First-principles data

* cubic yttrium(III) oxide (space group Ia$\bar{3}$), (O$_\text{i}$–Ge$_\text{Y}$) defect complex, C1-symmetric defect with net charge +1: HSE06 at r²SCAN's lattice bond length r(O–O) in the defect center 1.439 Å
* a-SiO$_2$ terminated by OSi(CH3)3 (2.1 nm⁻²) and OH (2.1 nm⁻²), O atom (in O2; bonded to O, and to C of the surface) of reacted O2 (turned into CH3O2 (with CH3 from the slab, on Si)), surface coverage 0.69 nm⁻²: r²SCAN+rVV10 (remark: one small patch, and a learned potential made the glass; the surface is metastable, as it has a lower form; other products may be lower) O–O bond length 1.48 Å, O–C(surf) bond length 1.41 Å, vertical distance above the highest heavy atom of the adsorbate-free surface -1.4 Å